SevenNet-0 (machine-learned potential) run on carborundum (SiC) in Pmm2, biaxial ε∥ = +2.4%, (010) plane finished: E_strained − E_unstrained = 9.551 meV/atom, avg. in-plane stress (+ = tension) = 5.844 GPa